Relaxed structures from a DFT study of interstitial H in amorphous In-W oxide (In:W = 5:1)

They can include metastable forms and reference structures, such as a clean host or a free molecule. Learned potentials proposed many of the starting structures, and made any amorphous part.

A periodic cell (HIn50O105W10, charge +1), relaxed in r2SCAN:
166
Lattice="13.2757 0 0 0 13.2757 0 0 0 13.2757" pbc="T T T"
W 4.631 11.727 0.039
O 3.357 10.422 0.633
In 5.272 4.119 0.815
O 9.335 5.445 0.77
In 0.196 3.047 0.93
O 4.249 6.14 0.864
O 9.887 1.435 1.142
O 1.093 8.99 1.104
O 11.819 6.381 1.202
O 6.113 8.262 1.225
O 13.024 0.974 1.274
O 11.685 9.427 1.397
O 3.914 2.539 1.53
O 5.083 12.325 1.64
O 1.108 11.677 1.678
O 9.746 11.637 1.899
O 7.274 0.878 1.99
W 10.518 5.323 2.113
W 4.868 7.383 2.051
W 2.167 10.28 2.077
In 12.855 8.002 2.394
O 1.512 3.438 2.53
O 6.451 4.149 2.459
O 12 4.093 2.454
O 3.476 8.386 2.602
O 9.523 3.872 2.829
O 2.056 0.812 2.888
In 7.769 2.633 3.03
In 0.145 13.23 3.029
O 0.88 6.597 3.13
In 10.792 10.278 3.131
In 8.598 12.875 3.122
W 3.022 2.333 3.179
O 3.285 11.111 3.261
O 10.36 6.492 3.425
O 5.458 6.535 3.485
O 1.33 9.387 3.585
In 4.985 12.318 3.745
In 0.459 4.701 3.821
O 6.995 11.7 3.829
O 3.756 3.929 3.926
O 12.517 11.524 3.866
O 4.414 1.2 3.976
In 10.796 2.647 4.017
O 9.122 1.344 4.065
O 11.891 8.73 4.244
O 9.306 8.919 4.167
O 12.088 1.044 4.263
In 2.211 7.506 4.429
In 5.664 4.588 4.455
O 9.75 11.612 4.574
O 1.965 2.475 4.908
O 6.816 2.913 4.904
In 8.014 10.354 5.023
O 12.474 3.681 5.124
O 6.401 8.837 5.149
In 0.177 10.074 5.193
W 10.228 7.669 5.309
In 11.427 12.572 5.436
O 1.55 5.574 5.55
O 9.728 3.481 5.671
O 8.941 6.587 5.693
O 3.789 7.972 5.721
O 5.06 12.423 5.849
In 5.209 1.503 5.916
In 0.171 1.922 5.944
O 11.643 6.51 5.866
O 1.029 8.35 6.069
O 0.238 13.159 6.072
O 5.594 6.011 6.172
In 2.651 3.918 6.279
O 4.752 3.537 6.415
W 5.654 7.838 6.391
In 8.16 2.614 6.601
In 11.15 4.463 6.685
O 1.965 10.859 6.669
O 12.199 10.887 6.678
O 6.986 0.956 6.839
O 10.179 8.731 6.799
O 10.428 0.192 7.035
In 0.231 6.662 6.992
O 7.842 10.71 7.055
In 3.435 12.257 7.209
O 3.804 1.026 7.427
In 2.669 8.942 7.352
O 11.885 2.36 7.465
O 7.123 4.291 7.521
O 7.214 7.666 7.484
In 6.659 12.326 7.531
O 1.392 2.707 7.556
O 4.901 8.801 7.769
In 0.425 12.139 7.83
O 3.483 5.073 7.926
W 5.266 4.62 8.046
O 12.635 5.075 8.034
H 2.598 6.298 8.306
O 1.933 7.053 8.322
In 11.616 9.688 8.276
O 9.971 5.008 8.431
In 8.354 9.197 8.44
W 10.82 1.067 8.546
O 9.273 2.133 8.545
In 8.078 5.968 8.533
O 12.542 7.869 8.63
O 4.917 11.592 8.569
O 12.571 0.346 9.013
In 2.613 1.591 9.049
In 13.165 3.315 9.036
O 2.138 12.685 8.986
O 5.777 6.008 9.059
O 5.205 3.322 9.291
O 2.816 9.474 9.351
O 13.06 10.85 9.367
In 11.321 6.363 9.499
O 9.347 7.508 9.454
O 9.943 10.2 9.474
O 7.073 12.943 9.558
In 4.888 9.69 9.789
O 10.23 13.039 9.792
O 11.437 2.486 10.003
O 7.031 9.916 9.99
In 9.697 3.616 10.121
O 1.549 3.02 10.176
In 1.186 7.516 10.295
In 5.097 12.879 10.286
O 7.864 4.654 10.389
In 8.531 11.874 10.486
O 3.977 1.28 10.61
O 13.172 5.823 10.562
In 1.946 10.965 10.555
In 12.161 12.274 10.691
In 6.08 3.719 11.125
O 2.653 6.24 11.167
O 10.428 5.342 11.287
O 5.234 8.252 11.349
In 10.04 8.909 11.271
O 4.044 11.233 11.253
O 1.107 9.2 11.452
In 1.93 4.317 11.717
O 11.753 7.885 11.842
O 0.696 12.125 11.759
O 9.108 2.502 11.895
In 4.516 6.451 11.914
O 11.417 10.703 11.979
In 6.989 9.114 12.105
O 8.74 10.455 12.051
O 4.044 4.003 12.187
In 8.463 5.786 12.163
O 11.46 0.214 12.34
O 8.524 7.795 12.25
O 8.844 13.163 12.334
In 12.173 5.836 12.438
O 5.662 13.105 12.364
O 6.326 5.382 12.499
In 3.804 1.77 12.656
W 10.48 1.697 12.806
O 6.066 2.484 12.801
O 1.714 2.191 12.869
In 12.884 9.443 12.852
O 11.63 3.051 12.99
O 5.984 10.589 13.088
O 3.191 13.061 13.147
In 1.136 0.155 13.242
In 7.276 0.84 13.236
O 0.56 4.816 13.163
In 10.054 11.665 13.218

A periodic cell (In50O105W10), relaxed in r2SCAN:
165
Lattice="13.2757 0 0 0 13.2757 0 0 0 13.2757" pbc="T T T"
In 1.206 0.139 0.01
In 9.894 11.453 0.031
O 3.335 10.452 0.579
In 5.272 4.099 0.799
O 5.864 7.944 0.768
O 9.403 5.579 0.912
In 0.295 3.075 0.952
O 1.057 9.036 1.072
O 10.094 1.269 1.247
O 11.902 6.377 1.242
O 13.072 1.01 1.296
O 4.018 5.787 1.262
O 11.652 9.425 1.421
O 3.929 2.544 1.602
O 5.263 12.152 1.595
O 1.145 11.729 1.682
O 7.412 0.916 1.93
W 4.76 7.243 1.938
W 2.191 10.296 2.018
O 9.665 11.563 1.985
W 10.623 5.336 2.187
O 6.54 4.159 2.412
In 12.892 8.044 2.417
O 12.094 4.107 2.539
O 3.433 8.337 2.521
O 1.588 3.495 2.569
O 9.601 3.824 2.784
O 2.057 0.864 3.014
In 7.802 2.65 3.028
In 0.158 13.266 3.049
W 3.058 2.382 3.237
O 0.877 6.61 3.178
In 10.807 10.285 3.186
O 3.325 11.077 3.224
In 8.631 12.92 3.166
O 5.604 6.681 3.402
O 10.471 6.468 3.527
O 1.325 9.411 3.552
In 5.001 12.292 3.702
In 0.534 4.712 3.903
O 12.531 11.558 3.882
O 7.027 11.745 3.877
O 4.458 1.163 3.95
In 10.852 2.678 4.033
O 3.874 3.909 4.023
O 9.087 1.391 4.213
O 9.334 8.933 4.202
O 12.095 1.068 4.288
In 5.776 4.692 4.299
O 11.909 8.754 4.279
In 2.233 7.566 4.401
O 9.772 11.655 4.622
O 6.794 2.957 4.906
O 1.998 2.604 4.992
In 8.04 10.364 5.029
O 12.516 3.713 5.184
In 0.21 10.118 5.192
O 6.41 8.883 5.308
W 10.276 7.687 5.368
In 11.452 12.603 5.47
O 9.772 3.579 5.641
O 1.622 5.632 5.614
O 8.968 6.621 5.705
O 3.824 8.027 5.684
O 5.049 12.413 5.824
In 5.197 1.427 5.88
In 0.208 1.975 6.016
O 5.642 5.964 6.049
O 11.68 6.576 5.979
O 1.021 8.362 6.036
O 0.236 13.212 6.109
In 8.293 2.475 6.428
In 2.666 4.016 6.441
W 5.627 7.744 6.399
O 4.737 3.414 6.556
O 1.935 10.907 6.587
In 11.188 4.48 6.743
O 12.207 10.897 6.698
O 6.994 0.968 6.82
O 10.164 8.77 6.852
O 10.434 0.249 7.039
In 0.343 6.698 7.1
O 7.883 10.72 7.057
In 3.419 12.27 7.204
In 2.611 8.995 7.329
O 3.787 1.03 7.425
O 11.904 2.41 7.523
O 7.237 4.269 7.481
In 6.736 12.347 7.524
O 1.403 2.769 7.638
O 7.17 7.596 7.55
In 0.403 12.154 7.849
O 4.751 8.379 7.94
W 5.471 4.272 8.033
O 3.701 5.059 8.075
O 12.684 5.104 8.053
In 11.598 9.716 8.322
O 1.982 7.278 8.434
In 8.357 9.175 8.409
O 9.271 2.136 8.535
O 9.96 4.985 8.476
O 4.981 11.675 8.507
W 10.822 1.071 8.59
In 8.059 5.959 8.672
O 12.494 7.873 8.709
O 12.579 0.382 9.041
O 2.111 12.715 8.959
In 2.56 1.573 9.076
In 13.15 3.373 9.142
O 5.793 5.766 9.156
O 2.887 9.807 9.195
O 5.468 3.028 9.299
O 9.357 7.503 9.447
O 13.017 10.891 9.394
In 11.244 6.337 9.526
In 3.903 6.783 9.531
O 9.915 10.172 9.519
O 7.151 12.923 9.56
In 4.927 9.88 9.711
O 10.224 13.028 9.787
O 7.062 9.904 9.96
O 11.402 2.501 10.051
In 9.634 3.556 10.175
O 1.534 3.015 10.261
In 0.907 7.508 10.289
In 5.177 12.966 10.262
O 7.852 4.607 10.414
In 8.516 11.745 10.54
O 3.923 1.229 10.614
O 13.012 5.735 10.573
In 1.948 10.998 10.577
In 12.154 12.309 10.746
O 4.993 8.109 10.807
O 2.523 6.281 10.964
In 5.97 3.89 11.193
O 4.056 11.334 11.21
In 9.891 8.792 11.288
O 10.362 5.283 11.368
O 1.03 9.224 11.399
In 2.035 4.414 11.718
O 0.725 12.144 11.783
O 11.681 7.867 11.858
In 6.619 8.668 12.002
O 9.12 2.451 12.074
O 8.341 7.629 12.105
O 8.661 10.299 12.099
O 11.398 10.796 12.054
O 11.652 0.464 12.232
O 4.028 3.887 12.161
In 8.46 5.621 12.326
O 5.849 12.966 12.33
O 8.936 13.06 12.358
In 12.125 5.753 12.483
In 3.822 1.77 12.657
O 6.496 5.182 12.737
O 6.005 2.384 12.755
In 12.822 9.455 12.838
W 10.599 1.738 12.923
O 1.751 2.151 12.933
O 5.868 10.352 12.907
In 7.398 0.907 13.145
O 0.608 4.828 13.141
O 11.607 3.206 13.166
W 4.736 11.689 13.239
O 3.305 13.057 13.207

A periodic cell (In50O105W10), relaxed in HSE06:
165
Lattice="13.2757 0 0 0 13.2757 0 0 0 13.2757" pbc="T T T"
In 1.259 0.14 0.021
In 9.929 11.52 0.035
O 3.334 10.441 0.588
O 5.804 7.905 0.744
In 5.273 4.068 0.801
In 0.318 3.073 0.935
O 9.431 5.554 0.911
O 1.048 9.051 1.084
O 10.087 1.286 1.21
O 11.911 6.367 1.232
O 13.124 1.003 1.286
O 4.007 5.746 1.26
O 11.659 9.405 1.458
O 3.921 2.529 1.626
O 5.276 12.102 1.598
O 1.176 11.725 1.703
W 4.73 7.205 1.928
O 7.423 0.91 1.951
W 2.192 10.286 2.027
O 9.673 11.575 1.985
W 10.643 5.328 2.191
O 6.529 4.114 2.412
In 12.892 8.034 2.429
O 12.103 4.122 2.546
O 3.414 8.291 2.518
O 1.592 3.492 2.565
O 9.618 3.831 2.812
In 7.821 2.647 3.037
In 0.148 13.273 3.046
O 2.044 0.875 3.053
W 3.056 2.375 3.241
O 0.86 6.608 3.212
In 10.806 10.289 3.186
O 3.346 11.043 3.215
In 8.631 12.908 3.182
O 5.604 6.651 3.365
O 10.492 6.471 3.507
O 1.334 9.414 3.563
In 5.003 12.272 3.714
In 0.542 4.696 3.911
O 12.537 11.564 3.885
O 7.03 11.737 3.893
O 4.441 1.146 3.968
O 3.885 3.878 4.034
In 10.846 2.676 4.064
O 9.094 1.386 4.197
O 9.345 8.949 4.201
O 12.089 1.065 4.28
In 5.776 4.677 4.285
O 11.908 8.757 4.288
In 2.217 7.565 4.418
O 9.778 11.656 4.627
O 6.804 2.965 4.909
O 1.977 2.639 4.984
In 8.045 10.354 5.029
O 12.51 3.71 5.183
In 0.204 10.114 5.194
O 6.395 8.865 5.303
W 10.29 7.701 5.365
In 11.458 12.602 5.471
O 1.608 5.625 5.631
O 9.783 3.546 5.685
O 8.981 6.645 5.66
O 3.816 8.015 5.684
O 5.044 12.405 5.828
In 5.183 1.42 5.887
In 0.212 1.975 6.008
O 5.641 5.973 6.019
O 11.671 6.572 5.987
O 1.019 8.364 6.043
O 0.216 13.223 6.122
In 8.268 2.488 6.444
In 2.66 4.015 6.445
W 5.62 7.738 6.39
O 4.731 3.408 6.579
O 1.942 10.909 6.587
O 12.216 10.895 6.698
O 6.983 0.964 6.816
In 11.198 4.481 6.752
O 10.165 8.764 6.841
O 7.849 10.706 7.05
O 10.47 0.25 7.057
In 0.327 6.707 7.107
In 3.421 12.262 7.211
In 2.606 9.001 7.323
O 3.78 1.016 7.414
O 11.918 2.414 7.509
O 7.222 4.271 7.489
O 7.158 7.594 7.54
In 6.723 12.343 7.514
O 1.418 2.75 7.628
In 0.397 12.164 7.85
O 4.74 8.381 7.921
W 5.466 4.28 8.038
O 3.699 5.063 8.058
O 12.692 5.103 8.068
In 11.583 9.741 8.329
O 1.965 7.301 8.439
In 8.316 9.182 8.423
O 9.293 2.144 8.534
O 9.957 5.021 8.469
O 4.982 11.671 8.51
W 10.84 1.09 8.588
In 8.046 5.968 8.675
O 12.472 7.898 8.694
O 2.108 12.718 8.937
O 12.594 0.422 9.044
In 2.575 1.553 9.074
In 13.173 3.346 9.107
O 5.778 5.783 9.122
O 2.875 9.828 9.18
O 5.462 3.062 9.316
O 12.986 10.931 9.391
In 11.232 6.368 9.514
In 3.867 6.758 9.506
O 9.328 7.51 9.453
O 9.889 10.169 9.504
O 7.158 12.856 9.555
In 4.91 9.859 9.687
O 10.255 13.053 9.783
O 11.411 2.546 10.012
O 7.019 9.817 9.989
O 1.554 3.02 10.235
In 9.646 3.59 10.157
In 0.914 7.532 10.293
In 5.198 12.916 10.285
O 7.851 4.625 10.407
In 8.585 11.786 10.538
O 3.956 1.194 10.594
O 12.971 5.842 10.589
In 1.956 10.994 10.582
O 4.898 8.091 10.79
In 12.211 12.37 10.763
O 2.499 6.25 10.933
In 6.009 3.851 11.213
O 4.065 11.305 11.219
In 9.808 8.766 11.28
O 10.351 5.312 11.366
O 0.988 9.244 11.4
In 2.06 4.393 11.713
O 0.807 12.249 11.72
O 11.597 7.921 11.898
O 9.144 2.502 12.039
In 6.508 8.598 11.98
O 8.261 7.632 12.108
O 8.748 10.363 12.074
O 11.658 0.551 12.196
O 4.053 3.864 12.158
O 11.508 10.94 12.153
In 8.466 5.63 12.341
O 5.867 12.916 12.344
O 8.941 13.103 12.358
In 12.113 5.773 12.482
In 3.839 1.749 12.624
O 6.008 2.343 12.756
O 6.526 5.124 12.755
W 10.593 1.784 12.905
O 1.787 2.147 12.928
In 12.781 9.449 12.856
O 5.865 10.314 12.912
O 0.597 4.796 13.087
In 7.379 0.863 13.185
O 11.606 3.229 13.193
O 3.348 13.05 13.218
W 4.747 11.648 13.253

A periodic cell (HIn50O105W10, charge +1), relaxed in r2SCAN:
166
Lattice="13.2757 0 0 0 13.2757 0 0 0 13.2757" pbc="T T T"
In 1.123 0.127 0.029
In 7.066 0.681 0.138
O 3.244 10.424 0.57
In 5.242 4.106 0.705
O 9.353 5.466 0.714
O 4.396 6.17 0.722
In 0.076 3.003 0.868
O 9.446 1.619 0.987
O 1.027 8.975 1.111
O 11.806 6.405 1.223
O 12.936 0.94 1.283
O 6.182 8.276 1.346
O 11.639 9.425 1.413
O 3.877 2.482 1.491
O 5.035 12.304 1.57
O 1.064 11.663 1.684
O 9.718 11.701 1.905
W 4.867 7.363 1.999
W 10.493 5.317 2.095
W 2.13 10.255 2.064
O 7.095 0.781 2.152
O 1.479 3.402 2.443
O 6.389 4.098 2.383
O 11.964 4.072 2.411
In 12.825 7.991 2.407
O 3.434 8.357 2.507
O 9.481 3.88 2.799
O 2.011 0.783 2.873
In 7.737 2.624 2.97
In 0.098 13.216 3.038
W 2.984 2.317 3.11
O 0.856 6.57 3.132
In 10.749 10.276 3.116
O 3.279 11.084 3.217
In 8.539 12.84 3.204
O 10.314 6.449 3.446
O 5.34 6.479 3.468
O 1.311 9.376 3.584
In 4.967 12.325 3.687
In 0.515 4.649 3.805
O 6.949 11.621 3.836
O 3.727 3.878 3.894
O 12.474 11.504 3.869
O 4.363 1.178 3.957
O 9.11 1.356 4.013
In 10.771 2.665 4
O 11.861 8.725 4.245
O 9.277 8.851 4.168
O 12.033 1.031 4.27
In 5.617 4.573 4.419
In 2.217 7.493 4.381
O 9.707 11.562 4.589
O 1.889 2.517 4.865
O 6.818 2.945 4.859
In 7.974 10.274 5.021
O 12.468 3.677 5.081
O 6.414 8.741 5.152
In 0.143 10.047 5.195
W 10.236 7.65 5.324
In 11.394 12.547 5.436
O 1.601 5.54 5.54
O 9.732 3.505 5.661
O 3.779 8.007 5.669
O 11.678 6.513 5.844
O 5.022 12.416 5.811
In 5.182 1.497 5.877
In 0.142 1.898 5.907
O 8.979 6.569 5.891
O 1.036 8.326 6.036
O 0.212 13.139 6.057
O 5.525 6.009 6.206
In 2.667 3.858 6.294
O 4.775 3.522 6.422
W 5.582 7.813 6.396
In 8.136 2.634 6.546
In 11.21 4.468 6.642
O 6.988 0.944 6.745
O 10.228 8.768 6.747
O 1.923 10.846 6.669
O 12.179 10.885 6.681
O 10.374 0.168 7.025
In 0.284 6.632 6.974
O 7.787 10.688 7.041
In 3.389 12.255 7.167
In 2.635 8.935 7.334
O 3.791 1.013 7.414
O 11.853 2.352 7.434
O 1.359 2.625 7.538
O 7.117 4.359 7.506
In 6.598 12.32 7.467
O 7.102 7.681 7.586
O 4.803 8.784 7.779
In 0.374 12.138 7.83
O 12.704 5.058 8.04
O 3.457 4.786 8.08
W 5.29 4.503 8.173
In 8.235 6.03 8.28
H 2.623 6.207 8.323
O 2.005 6.986 8.271
In 11.576 9.702 8.287
O 10.1 5.09 8.35
W 10.762 1.076 8.514
O 9.259 2.198 8.485
In 8.281 9.234 8.481
O 4.855 11.546 8.525
O 12.599 7.922 8.55
O 12.508 0.351 8.999
In 2.566 1.579 9.028
In 13.164 3.257 9.005
O 2.094 12.67 8.97
O 5.55 5.91 9.234
O 5.477 3.19 9.382
O 9.404 7.57 9.363
O 2.69 9.398 9.377
O 12.988 10.89 9.396
In 11.422 6.453 9.483
O 9.894 10.267 9.461
O 6.996 12.993 9.47
In 4.811 9.649 9.787
O 10.144 13.106 9.801
O 11.424 2.479 9.991
In 9.806 3.742 9.997
O 6.967 9.994 9.995
O 1.532 3.041 10.18
O 8 4.813 10.211
In 5.027 12.851 10.22
In 1.347 7.632 10.271
In 1.857 10.996 10.55
In 8.41 11.943 10.48
O 3.914 1.242 10.561
O 13.257 6.002 10.593
In 12.083 12.338 10.716
In 6.662 3.433 11.115
O 2.731 6.272 11.094
O 10.513 5.406 11.238
O 3.964 11.197 11.2
O 5.26 8.172 11.269
In 10.015 9.02 11.263
O 1.063 9.264 11.494
O 8.881 2.62 11.643
In 4.707 6.22 11.551
In 1.878 4.437 11.666
O 0.612 12.177 11.769
O 11.693 7.975 11.854
O 8.663 10.534 12.049
O 11.349 10.771 12.008
In 8.536 5.849 12.069
In 6.946 9.121 12.064
O 3.924 4.01 12.241
O 8.518 7.85 12.193
O 5.673 12.942 12.264
O 8.669 13.25 12.316
O 11.227 0.266 12.373
O 6.447 5.191 12.362
In 12.193 5.974 12.437
In 3.677 1.848 12.551
W 10.175 1.749 12.685
O 6.004 2.371 12.769
O 1.596 2.139 12.86
In 12.832 9.507 12.874
O 11.397 3.001 12.964
O 0.45 4.763 13.107
O 5.846 10.466 13.095
O 3.181 13.078 13.069
In 9.96 11.764 13.209
W 4.552 11.684 13.253

A periodic cell (HIn50O105W10, charge +1), relaxed in HSE06:
166
Lattice="13.2757 0 0 0 13.2757 0 0 0 13.2757" pbc="T T T"
W 4.599 11.681 0.027
O 3.316 10.405 0.62
O 9.343 5.413 0.732
In 5.253 4.09 0.797
O 4.281 6.143 0.849
In 0.182 3.037 0.891
O 9.813 1.455 1.09
O 1.054 8.994 1.098
O 13.045 0.959 1.238
O 11.805 6.366 1.16
O 6.086 8.287 1.361
O 11.665 9.419 1.392
O 3.882 2.513 1.526
O 5.068 12.268 1.615
O 1.104 11.664 1.692
O 9.701 11.635 1.858
O 7.241 0.87 1.989
W 10.514 5.306 2.08
W 4.838 7.364 2.086
W 2.138 10.264 2.077
O 6.419 4.117 2.438
O 11.987 4.097 2.413
In 12.818 7.982 2.368
O 1.495 3.44 2.49
O 3.424 8.341 2.605
O 9.516 3.874 2.824
O 2.01 0.826 2.918
In 7.753 2.631 3.017
In 0.107 13.229 2.999
O 0.822 6.592 3.15
In 10.755 10.283 3.092
In 8.565 12.862 3.103
W 2.995 2.329 3.16
O 3.281 11.075 3.232
O 10.353 6.487 3.367
O 5.402 6.493 3.507
O 1.308 9.391 3.581
In 4.957 12.302 3.73
In 0.447 4.675 3.807
O 12.482 11.525 3.839
O 6.967 11.699 3.826
O 3.742 3.896 3.905
O 4.365 1.186 3.973
O 9.102 1.336 4.012
In 10.757 2.639 4.024
O 9.28 8.934 4.113
O 12.058 1.039 4.233
O 11.852 8.724 4.21
In 5.635 4.562 4.445
In 2.164 7.498 4.429
O 9.725 11.614 4.539
O 1.911 2.529 4.879
O 6.795 2.912 4.889
In 7.988 10.339 4.989
O 12.43 3.675 5.091
O 6.353 8.815 5.151
In 0.113 10.048 5.158
W 10.196 7.674 5.257
In 11.401 12.569 5.406
O 1.51 5.564 5.546
O 8.9 6.611 5.591
O 9.702 3.44 5.691
O 3.745 7.951 5.719
O 11.586 6.504 5.841
O 5.019 12.419 5.83
In 5.159 1.495 5.908
In 0.149 1.918 5.909
O 0.991 8.35 6.052
O 0.19 13.165 6.065
O 5.553 6 6.171
In 2.617 3.92 6.28
O 4.715 3.527 6.414
W 5.611 7.819 6.382
In 8.105 2.618 6.605
O 12.172 10.881 6.639
In 11.119 4.465 6.661
O 10.125 8.729 6.733
O 1.946 10.855 6.674
O 6.935 0.956 6.827
O 10.432 0.187 7.024
In 0.174 6.671 6.972
O 7.793 10.704 7.012
In 3.405 12.247 7.197
In 2.628 8.938 7.33
O 3.754 1.01 7.405
O 11.875 2.349 7.426
O 1.371 2.686 7.53
O 7.089 4.291 7.519
O 7.173 7.653 7.463
In 6.613 12.315 7.496
O 4.856 8.78 7.75
In 0.39 12.136 7.805
O 3.462 5.067 7.919
W 5.235 4.623 8.039
O 12.606 5.066 8.008
In 11.562 9.704 8.232
H 2.545 6.304 8.28
O 1.885 7.052 8.309
O 9.942 5.031 8.402
In 8.3 9.199 8.406
W 10.821 1.083 8.51
O 9.273 2.131 8.525
In 8.045 5.971 8.532
O 12.442 7.878 8.532
O 4.879 11.586 8.55
O 12.548 0.354 8.999
In 2.584 1.565 9.037
In 13.162 3.31 8.987
O 5.746 6.01 9.027
O 2.096 12.674 8.964
O 5.193 3.354 9.305
O 2.768 9.449 9.34
O 12.998 10.864 9.331
O 9.3 7.519 9.425
O 9.895 10.198 9.425
In 11.292 6.387 9.459
O 7.035 12.9 9.523
In 4.835 9.666 9.76
O 10.227 13.058 9.766
O 11.436 2.516 9.94
O 6.96 9.878 9.933
O 1.543 3.038 10.131
In 9.7 3.637 10.084
In 1.244 7.519 10.311
In 5.075 12.844 10.279
O 7.862 4.668 10.38
In 8.544 11.936 10.446
O 13.14 5.932 10.529
In 1.91 10.959 10.532
O 3.955 1.241 10.583
In 12.139 12.282 10.674
In 6.101 3.711 11.122
O 10.421 5.361 11.25
O 2.664 6.216 11.183
In 10.004 8.928 11.229
O 4.004 11.213 11.231
O 5.202 8.239 11.329
O 1.053 9.21 11.432
In 1.946 4.285 11.702
O 0.682 12.155 11.713
O 9.115 2.507 11.822
In 4.52 6.447 11.931
O 11.682 7.914 11.857
In 6.966 9.141 11.998
O 8.708 10.488 11.972
O 11.389 10.718 11.97
In 8.463 5.807 12.144
O 4.037 3.972 12.2
O 8.481 7.815 12.206
O 11.397 0.193 12.327
O 5.642 13.051 12.35
O 8.794 13.18 12.316
In 12.16 5.869 12.394
O 6.319 5.362 12.476
In 3.795 1.749 12.622
W 10.433 1.686 12.77
O 1.715 2.177 12.834
O 6.049 2.454 12.772
In 12.834 9.435 12.841
O 11.613 2.993 12.968
O 0.514 4.775 13.075
O 5.929 10.534 13.06
O 3.189 13.049 13.14
In 1.143 0.151 13.209
In 10.01 11.677 13.182
In 7.218 0.797 13.25

A periodic cell (HIn50O105W10, charge +1), relaxed in r2SCAN:
166
Lattice="13.2757 0 0 0 13.2757 0 0 0 13.2757" pbc="T T T"
In 1.193 0.159 0.005
In 9.871 11.438 0.041
O 3.342 10.472 0.588
In 5.284 4.12 0.774
O 5.87 7.995 0.758
In 0.318 3.098 0.945
O 9.389 5.565 0.912
O 1.07 9.048 1.071
O 4.049 5.824 1.241
O 11.881 6.4 1.241
O 13.071 1.034 1.298
O 10.124 1.263 1.286
O 11.66 9.466 1.401
O 3.934 2.577 1.601
O 5.245 12.212 1.604
O 1.143 11.741 1.681
O 7.432 0.919 1.91
W 4.795 7.267 1.943
W 2.189 10.313 2.022
O 9.599 11.519 1.986
W 10.612 5.343 2.183
O 6.541 4.151 2.396
In 12.886 8.061 2.399
O 12.094 4.128 2.533
O 1.592 3.505 2.582
O 3.459 8.34 2.551
O 9.606 3.813 2.778
O 2.065 0.866 2.968
In 7.808 2.649 3.01
In 0.155 13.273 3.042
W 3.06 2.374 3.227
O 0.875 6.634 3.162
In 10.792 10.285 3.183
O 3.32 11.088 3.234
In 8.611 12.912 3.17
O 5.652 6.678 3.388
O 10.438 6.467 3.525
O 1.326 9.425 3.55
In 4.993 12.287 3.711
O 4.46 1.153 3.943
In 0.515 4.741 3.883
O 12.516 11.565 3.87
O 7.014 11.732 3.893
In 10.864 2.681 4.017
O 3.863 3.903 4.075
O 9.076 1.383 4.232
O 9.315 8.922 4.2
O 12.094 1.07 4.286
In 5.78 4.678 4.275
O 11.895 8.757 4.261
In 2.238 7.578 4.39
O 9.758 11.651 4.623
O 6.797 2.941 4.893
O 2.013 2.541 4.981
In 8.032 10.349 5.041
O 12.526 3.714 5.177
In 0.187 10.115 5.178
W 10.251 7.679 5.361
O 6.405 8.851 5.363
In 11.443 12.606 5.463
O 9.777 3.566 5.635
O 1.625 5.631 5.586
O 8.951 6.613 5.726
O 3.816 8.035 5.731
O 5.049 12.397 5.833
In 5.205 1.403 5.87
In 0.215 1.968 5.998
O 5.632 5.954 6.027
O 11.666 6.568 5.957
O 1.011 8.365 6.019
O 0.233 13.204 6.103
In 8.33 2.382 6.349
In 2.689 3.992 6.368
W 5.609 7.706 6.432
O 4.764 3.366 6.577
O 1.924 10.898 6.607
In 11.185 4.48 6.732
O 12.194 10.899 6.688
O 6.996 0.941 6.83
O 10.152 8.763 6.844
O 10.429 0.272 7.027
In 0.318 6.69 7.053
O 7.854 10.675 7.077
In 3.404 12.266 7.198
In 2.58 8.99 7.334
O 3.788 1.012 7.421
O 11.911 2.415 7.504
O 7.242 4.279 7.491
In 6.702 12.309 7.502
O 1.405 2.767 7.618
O 7.136 7.542 7.601
In 0.389 12.152 7.847
W 5.499 4.199 8.048
O 3.693 4.987 8.016
O 12.677 5.114 8.044
O 4.709 8.263 8.033
In 11.566 9.725 8.303
O 1.924 7.247 8.4
In 8.323 9.142 8.437
O 9.983 4.971 8.479
O 4.953 11.631 8.504
W 10.857 1.112 8.562
O 9.288 2.129 8.566
In 8.097 5.934 8.662
O 12.48 7.891 8.701
O 12.601 0.399 9.038
O 2.103 12.699 8.971
In 2.561 1.584 9.058
In 13.187 3.403 9.134
O 2.849 9.724 9.241
O 5.524 2.945 9.297
O 5.707 5.664 9.261
In 3.797 6.661 9.369
O 12.991 10.89 9.391
In 11.266 6.328 9.519
O 9.374 7.502 9.452
O 9.87 10.193 9.502
O 7.136 12.821 9.548
In 4.872 9.846 9.72
O 10.274 13.05 9.789
O 11.445 2.534 10.031
O 6.935 9.666 9.989
O 1.594 3.087 10.234
In 9.664 3.556 10.204
In 0.877 7.571 10.27
In 5.167 12.942 10.257
O 7.883 4.629 10.413
In 8.631 11.856 10.532
O 3.904 1.203 10.597
O 13.058 5.75 10.571
In 1.944 11.03 10.572
In 12.158 12.327 10.742
O 2.563 6.399 10.981
O 4.917 8.055 11.012
In 5.959 3.976 11.16
O 4.054 11.305 11.205
In 9.96 8.828 11.271
O 10.392 5.303 11.37
O 1.063 9.254 11.415
In 2.035 4.499 11.697
H 4.206 7.952 11.665
O 11.747 7.896 11.838
O 0.695 12.11 11.823
O 8.626 10.329 12.037
O 11.346 10.781 12.022
O 9.148 2.449 12.1
O 4.021 3.933 12.13
In 6.803 8.837 12.056
O 11.665 0.465 12.248
O 8.439 7.672 12.159
In 8.476 5.654 12.317
O 5.836 12.997 12.323
O 8.95 13.075 12.379
In 12.15 5.789 12.483
In 3.814 1.809 12.617
O 5.995 2.423 12.72
O 6.509 5.223 12.729
In 12.848 9.513 12.836
O 1.747 2.16 12.916
O 5.867 10.403 12.943
W 10.625 1.737 12.961
In 7.392 0.948 13.123
O 0.63 4.865 13.148
O 11.628 3.21 13.178
O 3.294 13.077 13.175
W 4.722 11.738 13.257
